DFT results

VMnFeAl (No. 216), point defect Sn_Al, site fraction 1/8 by PBEsol -> DOS near EF (about ±0.4 eV) 0.787 states/eV per atom, DOS spin polarization near EF -51.54 %, net spin magnetic moment per cell 6.57 Bohr magnetons, max. atomic spin moment ms 0.738 Bohr magnetons
Ti₂In (No. 139) by r²SCAN -> DOS near EF (about ±0.4 eV) 0.857 states/eV per atom
W2Sn2S7Se (Cm), neutral S vacancy (site 2 of 5), 36-atom cell by HSE06 -> DOS near EF (about ±0.4 eV) 0.201 states/eV per atom
A15 W by rVV10 -> DOS near EF (about ±0.4 eV) 0.438 states/eV per atom
BaFeRhAs₂ (No. 119), point defect Rh_As (q = 0), periodic cell with 25 atoms by r2SCAN+rVV10 (remark: doubtful: the cells may be in different spin or electronic states, so their differences needn't come from the stated change) -> DOS near EF (about ±0.4 eV) 0.670 states/eV per atom, net spin magnetic moment per cell 13.06 Bohr magnetons
Ta₄W₃Ir (No. 47), point defect Hf_Ta (next to 8 W), Hf doping level: 6.25% by HSE06 -> DOS near EF (about ±0.4 eV) 0.438 states/eV per atom
TaMo₂Si₆ (No. 21), point defect V_Ta (q = 0), periodic cell with 36 atoms by r2SCAN+SOC -> DOS near EF (about ±0.4 eV) 0.299 states/eV per atom
TaNb₃Au₈ (No. 71) by HSE12s -> DOS near EF (about ±0.4 eV) 0.239 states/eV per atom, mixing enthalpy with respect to P6/mmm NbAu₂ and P6/mmm TaAu₂ -3.408 meV per atom
MnAu12Ag3 (P4/mmm), In substituting for Ag (site 1 of 2), 1 in 6 by PBEsol -> DOS near EF (about ±0.4 eV) 0.328 states/eV per atom, DOS spin polarization near EF -10.51 %, net spin magnetic moment per cell 8.937 Bohr magnetons, max. atomic spin moment ms 4.173 Bohr magnetons
PdCu₇ (No. 225), point defect Ag_Pd, site fraction 1/4 by SCAN+rVV10 -> DOS near EF (about ±0.4 eV) 0.269 states/eV per atom
Ir₄Ni₂Pd₃ (No. 71) by r2SCAN+rVV10 -> DOS near EF (about ±0.4 eV) 1.406 states/eV per atom, mixing enthalpy with respect to I4/mmm Ir₄Ni₅ and I4/mmm Ir₄Pd₅ 33.15 meV per atom
HfZr₃NbS₁₀ (No. 156) by LDA -> DOS near EF (about ±0.4 eV) 0.227 states/eV per atom